According to r2SCAN, monoclinic MgCd3OTe3 in Pm, monoclinic has a mean distance from the O site to its 4 nearest neighbours of 2.305 Å.
At the r2SCAN level, Cu2GaAlO2Se2 in C2 shows a mean distance from the O site to its 4 nearest neighbours of 2.074 Å.